Simulation summary

With RPBE, we obtain for atomic H adsorbed on TiN(111), with a full layer of O in the places of the next N (coverage of 1.08 nm⁻²) (remark: not checked against measurements; an idealized termination) an E$_{slab}$+ads − E$_{slab}$ − E$_{ads}$,free of -2.24 eV and an adsorption energy per half H$_2$ molecule consumed, free H$_2$ as reference of 0.05 eV.
Calculations on Hf(MeCp)2Me(OMe) adsorbed on bare Co(0001) (coverage 0.68 per nm², intact) with vdW-DF2 (remark: the same calculation in r2SCAN+rVV10 missed its lab check; at best metastable, as a reacted form is lower in r2SCAN+rVV10) yield an E$_{slab}$+ads − E$_{slab}$ − E$_{ads}$,free of -0.78 eV.